## hafnium zinc indium nitride Hf₄ZnInN₂ (space group P6̄m2), Al_Zn center, 1 in 4
HSE06 results
density of states within about 0.4 eV of the Fermi level: 0.272 states/eV per atom